Simulation summary

[DFT (PBEsol)] rubidium tin zinc telluride (Rb2SnZn2Te4) (C2/m, #12): calculated lowest direct bandgap = 0.819 eV
[hybrid DFT (HSE06)] potassium lithium copper chloride (KLiCu2Cl4) (I222, #23), (001) face, 16.0 Å thick film: calculated lowest direct bandgap = 3.832 eV
[hybrid DFT (HSE06)] potassium vanadium selenide (KVSe2) (P6_3/mmc, #194): calculated lowest direct bandgap = 0.377 eV
[r2SCAN+D3(BJ)-ATM] InAl3As2Sb2(11-20) surface (R3m, #160), 8.5 Å thick film: calculated lowest direct bandgap = 1.576 eV